DFT results

1. ordered Ge0.75Si0.25O2 (space group C2/m, monoclinic), -2.4% strain along [001], no Poisson relaxation: HSE06@PBE calculated Eg (direct) 4.613 eV